NbWAl10 (P312), substitutional mercury on the aluminum site (site 2 of 5), 1 in every 40 substituted by BLYP (remark: doubtful: it includes the strain energy of another functional's geometry) → substitution energy E_sub 0.8 eV
LaBiAl2O6 (R32), substitutional tin on the bismuth site, 1 in every 4 substituted by GGA-PBEsol → net spin magnetization integrated over the cell 0.975 Bohr magnetons, maximum site-projected spin moment 0.302 Bohr magnetons
Mg6ZnIn2 (P-62m) by MVS → mean density of states in a window of roughly ±0.4 eV centred on EF 0.310 states/eV per atom
Sc5Pd4Al, slab cut parallel to the (101) plane, film thickness ~10 Å, {510}-oriented with respect to the parent cubic axes, Rh in place of the outermost Pd by r²SCAN → mean density of states in a window of roughly ±0.2 eV centred on EF 0.716 states/eV per atom
Sc2TiB6 (P6/mmm) by TM (remark: doubtful: it includes the strain energy of another functional's geometry) → enthalpy of formation -1.0 eV/atom
Na3Li2SbO5 (Cm) by r²SCAN50 → calculated energy gap 7.1 eV
Cd5S2Se2Te (010) surface (Cm), 6.4-Å-thick slab by GGA-PBEsol → CBM depth below vacuum 4.1 eV
Cd3S2Se (Pmn21), Zn substituting for Cd (next to 4 S), 1 in 12 by r²SCAN → a 4.184 Å, unit cell dimension b 12.61 Å, cell parameter along the c axis 5.893 Å, mean dopant-site bond length (CN = 4) 2.376 Å, change in cell volume per atom -2.136 %
pyrite-type platinum dioxide (110) surface, 10.4-Å-thick slab by r²SCAN → surface energy γ 2.0 J m-2
Pd4Au3Al (I4/mmm) by PET-OMat-S (machine-learned potential) → enthalpy of formation -0.4 eV/atom
Sr2Pd4As3 (100) surface (I-4m2), 4.3-Å-thick slab by r²SCAN+D3(BJ)-ATM → surface energy γ 1.2 J m-2
ZrTiPdIn (P4mm), (110) surface, 12.8 Å film by r²SCAN+SOC → WF 4.1 eV
KBiTe2 (10-10) surface (R-3m), 3.9-Å-thick slab by r²SCAN → WF 4.2 eV
In7AlP7As (Pm), neutral P vacancy (site 6 of 7), 32-atom cell, from the pure elements by r²SCAN → energy of formation 2.8 eV
ZnIn2Se4 (zinc indium selenide) (P-42m) by GGA-PBEsol → elastic constant C33 54.11 GPa, elastic constant C44 29.37 GPa, Voigt-Reuss-Hill Poisson ratio ν_VRH 0.276, polycrystalline P-wave velocity 3.470 km s⁻¹, polycrystalline shear wave velocity 1.931 km s⁻¹, θD from the mean sound velocity 214.6 K
Cu2GeSSe2 (100) surface (Cmc21), 5.8-Å-thick slab by PET-OMat-S (machine-learned potential) → surface energy γ 0.2 J m-2